Computed values

HfO$_{2}$ (Pca2₁) doped with Ti at 6.25% of the cation sublattice ((001) film, +1% biaxial strain, Hf$_{30}$Ti$_{2}$O$_{64}$ SQS cell, single domain, axis 1 = long axis, axis 3 ∥ P (fluorite reference)) was studied in DFT (PBEsol) (remark: not checked against measurements), where its piezoelectric constant d33,f of a clamped film (along its normal) equals -5.70 pm/V.
the gas-phase dissociation C2F5COF → CF2CF2CFO + F (parent molecule: pentafluoropropionyl fluoride) was studied in ωB97M-V//ωB97X-D3(BJ) (remark: not checked against measurements), where its bond dissociation energy at 0 K equals 5.33 eV.
The etch step (*O)2SiF2 + CH3F(g) → (*O)SiF3 + *OCH3 (CH3F breaking the Si-O back bond; once the site has reacted with 1 HF) on α-cristobalite SiO2(101) with 4.9 F per nm² (1.63 nm² cell) was studied in r2SCAN+rVV10 (remark: charges from the smooth valence density), where its Bader charge of the reacting Si atom at the transition state equals 3.29 e, its Bader charge of the reacting O atom at the transition state equals -1.50 e, its Bader charge of the reacting C atom at the transition state equals 0.01 e and its Bader charge of the reacting F atom at the transition state equals -0.77 e.
Within DFT-LDA, Sc- and V-codoped o-ZrO$_{2}$ (Pca2₁), Sc at 3.12% and V at 3.12% of the cation sublattice (fully relaxed, one Zr$_{30}$ScVO$_{64}$ special quasirandom structure (SQS), single-domain, x_1 along the long axis and x_3 along P, with P referenced to fluorite) (remark: not checked against measurements) is found to have an elastic constant C44 of 81 GPa, an elastic constant C55 of 83 GPa and an elastic constant C66 of 118 GPa.
the silyl-transfer reaction TaI$_{5}$ + Si$_{2}$H$_{6}$ → Ta(SiH$_{3}$)I$_{4}$ + SiH$_{3}$I in the gas phase was studied in PW6B95-D3(BJ) on a saddle from the learned potential OrbMol-v2 (remark: not checked against measurements; DFT didn't confirm this saddle), where its transition-state electronic energy relative to the separated reactants (singlet path) equals 91.7 kJ/mol.
Within harmonic transition-state theory on RPBE//rev-vdW-DF2, the conversion of adsorbed NH$_{3}$ and adsorbed fluorine into adsorbed NH$_{2}$ and adsorbed HF on W(110) is found to have a log10 of the backward rate constant in s⁻¹ (300 °C, per site at unit coverages) of 8.3.
Within B2GP-PLYP-D3(BJ)//ωB97X-D3(BJ), the gas-phase dissociation B(OMe)2 → B(OMe) + OCH3 (remark: not checked against measurements) is found to have a bond dissociation energy at 0 K of 3.68 eV.
wurtzite Zn0.67Mg0.33O with Al on 12.5% of the cation sites and compensating vacancies on 6.25% of the cation sites (stress-free, one quasi-random Zn23Mg16Al6O48 cell) was studied in r2SCAN+rVV10 (remark: not checked against measurements), where its static permittivity perpendicular to c (at fixed strain) equals 7.02 and its static permittivity along c (at fixed strain) equals 8.67.
A Zn atom (neighbours O at 1.87, 1.88, 2.07 and 2.21 Å; nearest metal Zn at 2.88 Å; 2.3 Å from the defect) at an O vacancy (charge +2; the missing O was bonded to 1 Ga and 3 Zn; nearest metals Zn at 1.8 Å, Zn at 2.3 Å, Zn at 2.3 Å, Ga at 2.3 Å and Ga at 3.2 Å) in amorphous In-Ga-Zn oxide (In:Ga:Zn = 1:1:4) was studied in LAK on r2SCAN geometries (remark: such values missed their lab check; a learned potential made the glass; includes a lasting rearrangement of the glass), where its quadrupole coupling C_Q of ⁶⁷Zn equals 33.8 MHz and its field-gradient asymmetry η equals 0.83.
Within transition-state theory on HSE06-D3(BJ)//r2SCAN+rVV10, the reaction O-H* + Ru(tmm)(CO)3 → O-Ru(CO)3(tmm·H)* (Ru(tmm)(CO)3 = tricarbonyl(trimethylenemethane)ruthenium) at a full inhibitor layer of acetylacetone (enol) (bound by Hacac + OH* → C5H7O2* + H2O; 2.0 per nm²), less one molecule per cell, on amorphous TiO$_{2}$ surface bearing 4.1 OH groups per nm² (lateral cell area 1.46 nm², under 10 Pa of gas) (remark: not checked against measurements; one patch of a glass that a learned potential made; with estimated vibrations) is found to have a Arrhenius activation energy of the reaction from the adsorbed state (250 °C) of 1.03 eV, a log10 of the rate constant of the reaction from the adsorbed state in s⁻¹ (250 °C) of 2.8, a log10 of the reverse rate constant in s⁻¹ (250 °C) of 6.1 and a log10 of the forward rate per site in s⁻¹, ignoring the reverse reaction (250 °C) of -3.2.
Within B2GP-PLYP-D3(BJ)//ωB97X-D3(BJ), the gas-phase dissociative ionization e⁻ + Si(tBu)F3 → Si(tBu)F2⁺ + F + 2 e⁻ (remark: not checked against measurements) is found to have a thermochemical threshold energy at 0 K of 14.22 eV.
Within harmonic transition-state theory on RPBE//rev-vdW-DF2, the reaction Zn(C2H5)(acac)* → Zn(acac)* + C2H5* on Rh(111) (acac: acetylacetonate) is found to have a log10 of the backward rate constant in s⁻¹ (300 °C, per site at unit coverages) of 10.4 and a log10 of the reaction probability per collision from the gas (300 °C) of -8.8.